When a t-Hf0.5Zr0.5O2 (101) slab in vacuum (P42/nmc, 6 cation layers) (indexed on a 3.6 × 3.6 × 5.2 Å cell, Hf and Zr in alternate planes, with 2 H2O taken up on each face, doped with 1 Sr for Hf and 1 O vacancy per 45 Å² cell, dopants in the middle layers) is calculated with r2SCAN+rVV10 (remark: not checked against measurements; sensitive to the arrangement of H; its sign can depend on which middle layer the dopants took), the dopant-induced change in the vacuum energy difference across the slab (surface with higher E_vac before doping minus the opposite surface) is -0.08 eV.
When an Ag–N defect pair (Ag_Zn–N_O) in ZnO (charge +2, spin 1, about Cs symmetry, nucleus: Zn with 4 O at 1.92 to 2.11 Å, 2.89 Å from the atom with the most spin, mean of 2 alike) is calculated with PBEsol on HSE06 geometries (remark: the isotropic part lacks core polarization), the ⁶⁷Zn isotropic hyperfine interaction A_iso is 7.41 MHz and the Zn-67 anisotropic HFCC A_dip (A∥ = A_iso + 2A_dip) is 1.39 MHz.
We ran r2SCAN+rVV10 with HSE06 band edges on Pt in an interstitial position (Pt_i) in In4AsP3 [P-43m, no. 215] (chemically ordered alloy) (remark: a lower state may be missing; spin-orbit coupling matters here, and is left out; less sure for a partly filled d or f shell) and found that its ε(0/+1) − Ev is 0.35 eV and its Ec − ε(0/+1) is 0.79 eV.
When Re_3 cluster on the clean Ta-terminated θ-TaN(0001) surface (lowest-energy isomer identified, without surface reaction) is calculated with RPBE (remark: the same calculation in r2SCAN+rVV10 missed its lab check), the Eb/n relative to isolated adatoms (positive = attractive) is -0.02 eV, the energy required to detach a single atom from the cluster onto the bare surface as an isolated adatom is 0.12 eV, the per-atom energy with the bulk metal as zero is 0.82 eV and the average energy per atom needed to remove all atoms of the cluster from the surface to vacuum as free atoms is 6.23 eV.
We ran optB88-vdW//rev-vdW-DF2 on the reaction Rh(cod)(Cp)* → Rh(Cp)* + cod* on Rh(111) precovered with 10.2 H per nm² (1.57 nm² cell, cod: 1,5-cyclooctadiene) (remark: the same calculation in rev-vdW-DF2 missed its lab check on clean surfaces' barriers; DFT didn't follow the whole path; the clean surface's value is doubtful) and found that its TS energy shift, covered minus clean surface, gas-referenced is 0.08 eV.
When interstitial Fe diffusion in HfSiO4 [I41/amd, no. 141] (path: the lowest for long-range travel along one line, charge 0) is calculated with DD-r2SCAN (remark: not checked against measurements), the diffusion barrier is 0.35 eV and the activation volume for migration (positive when the barrier increases with pressure) is 2.1 Å³.
We ran hybrid DFT (HSE06) on a Ge–Nb defect pair (Ge_Zr–Nb_Zr) in monoclinic ZrO2 (charge -2, spin 1/2, about C1 symmetry, nucleus: Nb with 7 O at 2.00 to 2.28 Å, part of the defect and with the most spin) (remark: transition-metal guests' couplings missed their lab check; the orbital term is left out, and may be large) and found that its dipolar ⁹³Nb hyperfine coupling T (A∥ = A_iso + 2T) is -95.9 MHz.
We ran collision-limit rate theory on CCSD(T)//ωB97X-D3(BJ) on the gas-phase ligand exchange WH3(O)Cl + BH3 → WH4(O) + BH2Cl (remark: not checked against measurements; no saddle was found, and the real rate may be far lower; the pair may be trapped as a complex) and found that its log10 k∞ at 100 °C (upper limit, k∞ in cm³ molecule⁻¹ s⁻¹) is -22.6, its log10 k∞ at 200 °C (upper limit, k∞ in cm³ molecule⁻¹ s⁻¹) is -19.6, its log10 k∞ at 300 °C (upper limit, k∞ in cm³ molecule⁻¹ s⁻¹) is -17.6 and its log10 k∞ at 400 °C (upper limit, k∞ in cm³ molecule⁻¹ s⁻¹) is -16.2.
We ran hybrid DFT (HSE06) on substitutional Mg (Mg_Ge) in Ge (at the measured lattice, charge -1, spin 1/2, about Cs symmetry, nucleus: Ge with 4 Ge at 2.42 to 2.46 Å, 2.42 Å from the atom with the most spin, mean of 2 alike) (remark: not fully relaxed; probably depends on the cell's size; sensitive to the k-mesh; the isotropic part lacks core polarization) and found that its smallest-magnitude principal value of the ⁷³Ge hyperfine tensor is -0.82 MHz, its principal HFCC A(⁷³Ge), intermediate in magnitude is 3.84 MHz and its largest-magnitude principal value of the ⁷³Ge hyperfine tensor is 4.41 MHz.
We ran hybrid DFT (HSE06) on Pt in an interstitial position (Pt_i) in HfZrO4 [Cmmm, no. 65] (remark: a lower state may be missing; spin-orbit coupling matters here, and is left out; less sure for a partly filled d or f shell; the carriers may be the host's own; a charge may not be stable; the host's gap may be too narrow; this method missed its lab check) and found that its ε(−4/−2) − Ev is 4.91 eV and its Ec − ε(−4/−2) is 0.45 eV.
When an O atom (bonded to 4 Zn; 3.60 Å from the defect) at interstitial H (charge +1; as a hydroxyl; nearest metals Zn at 2.3 Å, Zn at 2.4 Å, Ga at 2.5 Å, Zn at 2.5 Å and Zn at 2.5 Å) in amorphous gallium zinc oxide with an atomic Ga:Zn ratio of 1:2 is calculated with DFT (r2SCAN) (remark: not checked against measurements; a learned potential made the glass; without the cell's charged background, about 0.2 eV higher per unit of positive charge; with the core hole its sign may differ), the initial-state O 1s core-level binding energy shift relative to the O average in the defect-free film is 0.89 eV and the change in the atom's initial-state O 1s binding energy on introducing the defect is 0.13 eV.
We ran r2SCAN+rVV10 on a single Co adatom on the Ru_0.75Zn_0.25 top layer of Ru(0001) (remark: this method missed its lab check on metal adatoms; the slab's magnetism may be an artefact; the added element's arrangement is assumed) and found that its E_ads (vs. isolated atom, negative = bound) is -3.946 eV.